Calculated properties

ordered In0.75Ga0.25P (space group Amm2, No. 38) was studied in hybrid DFT (HSE06) (remark: doubtful: it includes the strain energy of another functional's geometry), where its energy of mixing from GaP and InP in the P42/mnm structure equals 20.91 meV/atom.